DFT results

Task: estimate the v2-sregTM result for the MnP-type zirconium monotelluride(110) surface (thickness t = 6.7 Å) (remark: doubtful: the cells may differ in a second way, such as a distortion that only some of them made, so their differences needn't come from the stated change).
Answer: electronic DOS in a window of about ±0.2 eV centered on the Fermi energy 0.680 states/eV per atom

Task: estimate the HSE12s result for the (010) surface of Ba4AsSe2 [Cmcm] (15.1 Å film) (remark: doubtful: it includes the strain energy of another functional's geometry).
Answer: surface energy per unit area 0.43 J/m2

Q: What does vdW-DF-C09 give for a Bi atom occupying a Se lattice site (site 4 of 5) in Hf₃V₂Se₁₀ [#2] (1 out of 20)?
A: The electronic DOS in a window of about ±0.4 eV centered on the Fermi energy is 0.462 states/eV per atom, the spin polarization around the Fermi energy is 62.17 %, the total spin moment ms of the cell is 5.941 μB and the maximum local spin moment is 1.625 μB.

Q: What does PBEsol give for CdZn₂STe₂ [#119]?
A: The V/N is 26.6 Å³/atom.

Q: What does PBEsol give for the (0001) surface of Co3Zn2Ge2 [R-3m] (6.4 Å film)?
A: The vacuum work function is 4.03 eV.

Task: estimate the HSE06 result for the Ga₃As₂Sb(10-10) surface [#157] (thickness t = 18.5 Å).
Answer: conduction band minimum below the vacuum level 3.87 eV

Task: estimate the HSEsol result for a (11-20) surface slab of PtAg₃ (roughly 8 Å in thickness, a {110} face of the cubic parent, outermost silver substituted with magnesium) (remark: doubtful).
Answer: electronic DOS in a window of about ±0.2 eV centered on the Fermi energy 0.320 states/eV per atom

Q: What does r2SCAN give for the SrNbIr(100) surface [#129] (thickness t = 11.3 Å)?
A: The vacuum work function is 3.19 eV.

Task: estimate the PBEsol result for an As atom occupying a Sb lattice site (5-fold site) in a sheet of InSb₂S₄F (1 out of 8).
Answer: ΔE_sub 0.30 eV

Task: estimate the optB88-vdW result for neutral O at an interstitial site in BaPdGa [#194] (24 atoms per supercell, pure elements as reference) (remark: doubtful: it includes the strain energy of another functional's geometry).
Answer: formation enthalpy -4.27 eV

Task: estimate the LDA result for Ni₃Fe [#123].
Answer: calculated band gap Eg 0.00 eV

Q: What does HLE17 give for ordered RbCuMnTe₁.₅S₀.₅ [#5] (remark: not the ground state)?
A: The maximum local spin moment is 4.426 μB.

Task: estimate the WC result for the YGaSe₂(11-20) surface [#166] (thickness t = 8.1 Å).
Answer: ionization potential (IP) 4.19 eV

Task: estimate the PBEsol result for the (11-20) surface of CsScMnBr6 [P312] (13.6 Å film).
Answer: net magnetic moment μ 0.56 μB per atom

Q: What does PBEsol0 give for an As atom occupying a S lattice site (next to 2 Be) in BeHgZnS₃ [#44] (1 out of 15)?
A: The calculated energy gap between occupied and unoccupied states is 1.417 eV, the total spin moment ms of the cell is 1 μB and the maximum local spin moment is 0.236 μB.

Task: estimate the mBEEF result for the InAlTe₃(001) surface [#14] (thickness t = 11.1 Å) (remark: doubtful: it includes the strain energy of another functional's geometry).
Answer: surface energy per unit area 0.31 J/m2

Q: What does r2SCAN give for a neutral N vacancy (next to 2 Al and 3 Mg) in Mg₃InAlN₄ [#9] (36 atoms per supercell, pure elements as reference)?
A: The formation enthalpy is 4.93 eV.

Task: estimate the LDA result for a neutral Zn-on-Y antisite defect (8-fold site) in Y₄FeZn₃ [#123] (32-site supercell).
Answer: electronic DOS in a window of about ±0.4 eV centered on the Fermi energy 1.054 states/eV per atom, spin polarization around the Fermi energy -32.26 % and maximum local spin moment 1.916 μB

Q: What does r2SCAN give for a Pb atom occupying a Sn lattice site in Ag₂FeSnSe₄ [#31] (1 out of 4)?
A: The length of lattice vector a is 8.266 angstrom, the b is 7.388 angstrom, the cell length c is 6.967 angstrom, the ⟨dNN⟩ (dopant site, 4-fold coordination) is 2.824 angstrom and the relative change in volume per atom is 1.075 %.

Q: What does r2SCAN give for the CoAuCu₄Sn₆(100) surface [#12] (thickness t = 12.5 Å)?
A: The surface energy per unit area is 1.07 J/m2.

Task: estimate the HISS result for the Cs₂Cd₂SPo₂(010) surface [#12] (thickness t = 4.7 Å).
Answer: conduction band minimum below the vacuum level 2.45 eV

Q: What does r2SCAN give for a Ta atom occupying a Zr lattice site (site 1 of 2) in Zr₃Ir₂NiZnAl₂ [#8] (1 out of 9)?
A: The electronic DOS in a window of about ±0.4 eV centered on the Fermi energy is 0.508 states/eV per atom.

Task: estimate the PET-MAD-S 1.6 (machine-learned potential) result for the (001) surface of NbMoSi [Pnma] (16.1 Å film).
Answer: surface energy per unit area 2.72 J/m2

Q: What does r2SCAN give for neutral C at an interstitial site in Ta₂Pt₉Al [#123] (24-site supercell)?
A: The electronic DOS in a window of about ±0.4 eV centered on the Fermi energy is 0.443 states/eV per atom.

Task: estimate the mBEEF result for an isolated sheet of LaPtI [#164] (2 layers thick).
Answer: calculated min. direct gap 1.427 eV

Task: estimate the r2SCAN+SOC result for the Pt₄ZnAl₃(100) surface [#139] (thickness t = 4.0 Å).
Answer: calculated band gap Eg 0.00 eV

Task: estimate the optPBE-vdW result for the BaZn₂Bi₂(10-11) surface [#164] (thickness t = 3.6 Å) (remark: doubtful: it includes the strain energy of another functional's geometry).
Answer: surface energy per unit area 0.39 J/m2

Experimentally, undoped MgTe (phase not stated) has a band gap of 3.49 eV.
Task: estimate the LAK result for a neutral Te vacancy in magnesium telluride [#44] ((110)-oriented, in-plane biaxial strain of +0.5%, supercell size 32 atoms).
Answer: calculated widest DOS gap near the Fermi level EF 2.381 eV and calculated energy gap between occupied and unoccupied states 2.381 eV

Q: What does r2SCAN+rVV10 give for a neutral Mg vacancy (site 1 of 2) in ordered Mg₀.₂₅Zn₀.₇₅S₀.₈₇₅Se₀.₁₂₅ [#8] (32-site supercell) (remark: doubtful: the moment doesn't fit the electron count, so bands are partly filled on this k-mesh)?
A: The total spin moment ms of the cell is 1.866 μB and the maximum local spin moment is 0.379 μB.

Task: estimate the r2SCAN+rVV10 result for the Cr₃Rh₄(100) surface [#139] (thickness t = 5.3 Å) (remark: doubtful: it includes the strain energy of another functional's geometry).
Answer: surface energy per unit area 2.94 J/m2

Task: estimate the PBEsol result for the Rb₂TeAt₆(101) surface [#87] (thickness t = 13.5 Å).
Answer: surface energy per unit area 0.07 J/m2

Q: What does HSE06 give for the (100) surface of Hg3Zn2Te5 [I-4m2] (4.5 Å film)?
A: The conduction band minimum below the vacuum level is 3.31 eV.